Simulation summary

| Crystal | Space group | Case | Theory | Calculated band gap [eV] |
|---|---|---|---|---|
| LaTeO3F | P-1 | - | DD-RSH-CAM+SOC | 6.8 |
| Au2GaAlO4 | P-6m2 | - | HISS | 1.9 |
| Si2CSn | Fmm2 | -3% biaxial strain in the (010) plane | DFT-r2SCAN | 0.0 |
| Cu2SbNS8 | C2, monoclinic | - | r²SCAN+D3(BJ) | 0.8 |